r2SCAN+rVV10 gives C4H8BNaO4 in C2/c a high-frequency edge of the phonon DOS of 3079 cm⁻¹, a phonon band center of 1115 cm⁻¹, a first-moment Debye temperature of 2139 K, a largest phonon band gap of 1455 cm⁻¹, a vibrational zero-point energy of 207.3 meV/atom and a mass-specific isochoric heat capacity at 298 K of 1.09 J g⁻¹ K⁻¹.
r2SCAN+U predicts that WO2F in C2/c has a high-frequency edge of the phonon DOS of 938 cm⁻¹, a phonon band center of 350 cm⁻¹, a first-moment Debye temperature of 671 K, a largest phonon band gap of 48 cm⁻¹, a vibrational zero-point energy of 65.1 meV/atom and a mass-specific isochoric heat capacity at 298 K of 0.328 J g⁻¹ K⁻¹.
r2SCAN+rVV10 predicts that Ba2AlSnS5 in Cmc2_1 (remark: has imaginary modes; may be too low, without LO-TO splitting) has a high-frequency edge of the phonon DOS of 480 cm⁻¹.
r²SCAN gives C-type neodymium oxide a high-frequency edge of the phonon DOS of 567 cm⁻¹, a maximum longitudinal phonon frequency at the Gamma point of 567 cm⁻¹, a phonon band center of 282 cm⁻¹, a first-moment Debye temperature of 541 K, a largest phonon band gap of 37 cm⁻¹ and a vibrational zero-point energy of 52.4 meV/atom.